Calculated properties

| formula | symmetry | theory | formation energy [eV per atom] |
|---|---|---|---|
| Th8GdPb6NaCl48 | P-3 | r2SCAN+rVV10 | -2.2 |
| Cd2Ca4As2Te3 | P-3m1 | r2SCAN+rVV10 | -1.4 |
| Ir2CoTc5 | Amm2 | r2SCAN | -0.2 |
| Mn2Fe(CN)6 (manganese(II) ferrocyanide) | P-31m | r2SCAN | 0.0 |